1. BaPd₆Au₆ (#71): r²SCAN unscreened free-carrier plasma energy ħω_p 4.21 eV, lowest of the three principal unscreened plasma energies 3.94 eV, −ε′/ε″ (633 nm) 0.35, solar absorptance αs (opaque) 39 %, visible light transmittance of a 10 nm film 34 %, bandwidth of hyperbolic dispersion 0.00 eV
2. Y₅Pt₂Au₂ (#64): r²SCAN unscreened free-carrier plasma energy ħω_p 2.09 eV, lowest of the three principal unscreened plasma energies 1.84 eV, lowest plasmon energy ħω_pl 11.95 eV, −ε′/ε″ (633 nm) 0.35, solar absorptance αs (opaque) 41 %, visible light transmittance of a 10 nm film 31 %